Computed values

## amorphous SiO₂ surface bearing 4.1 OH groups per nm², reaction OH* + Hacac → acac* + H2O (Hacac = acetylacetone (enol)), 1.45 nm² slab cell, gas phase at 10 Pa
transition-state theory on HSE06-D3(BJ)//r2SCAN+rVV10 results
remark: r2SCAN+rVV10 missed its lab check on sticking probabilities; a higher saddle may lie on the way; one patch of a glass that a learned potential made; the slab has a lower form
log10(net TOF / s⁻¹) at 150 °C, without competing reactions: -6.0
log10(net TOF / s⁻¹) at 250 °C, without competing reactions: -5.2
log10(net TOF / s⁻¹) at 350 °C, without competing reactions: -4.7
log10(net TOF / s⁻¹) at 450 °C, without competing reactions: -4.3

## amorphous Al₂O₃ surface bearing 7.2 OH groups per nm², reaction Mo(CO)6 → Mo(CO)5* + CO at a full inhibitor layer of ethanol (bound by EtOH + OH* → C2H5O* + H2O; 5.4 per nm²), 1.11 nm² slab cell, gas phase at 10 Pa
transition-state theory on r2SCAN+rVV10 results
remark: not checked against measurements; a higher saddle may lie on the way; a surface atom is drawn up, over an unknown barrier; an unconfirmed saddle; one patch of a glass that a learned potential made; the slab has a lower form; with estimated vibrations
log10(net TOF / s⁻¹) at 150 °C, without competing reactions: -29.0
log10(net TOF / s⁻¹) at 250 °C, without competing reactions: -23.5
log10(net TOF / s⁻¹) at 350 °C, without competing reactions: -19.7

## amorphous Si3N4 with 4.3 NH2 and 4.3 NH per nm², carrying the product of Ru(tmm)(CO)3 → Ru(tmm)(CO)2* + CO, reaction Ru(tmm)(CO)2* + H2 → Ru(tmm)(CO)(H2)* + CO, 1.16 nm² slab cell, gas phase at 10 Pa
transition-state theory on rev-vdW-DF2//r2SCAN+rVV10 results
remark: not checked against measurements; a lower path may exist; its edge-sharing tetrahedra may be unusually reactive; one patch of a glass that a learned potential made; the slab has a lower form; with estimated vibrations
log10(net TOF / s⁻¹) at 150 °C, without competing reactions: -18.0
log10(net TOF / s⁻¹) at 250 °C, without competing reactions: -13.8
log10(net TOF / s⁻¹) at 350 °C, without competing reactions: -10.9
log10(net TOF / s⁻¹) at 450 °C, without competing reactions: -8.9

## bare ruthenium(0001), reaction Ru(cymene)(chd) → C16H21Ru* + H* (by C-H scission; Ru(cymene)(chd) = (1,3-cyclohexadiene)(p-cymene)ruthenium), 1.01 nm² slab cell, gas phase at 10 Pa
transition-state theory on rev-vdW-DF2//r2SCAN+rVV10 results
remark: this method missed its lab check on sticking probabilities; a higher saddle may lie on the way; assumes that the H is carried off; crowded by its periodic images; the adsorbed molecule has a nearly broken bond; with estimated vibrations
log10(net TOF / s⁻¹) at 150 °C, without competing reactions: 3.5
log10(net TOF / s⁻¹) at 250 °C, without competing reactions: 4.1
log10(net TOF / s⁻¹) at 350 °C, without competing reactions: 4.1
log10(net TOF / s⁻¹) at 450 °C, without competing reactions: 4.0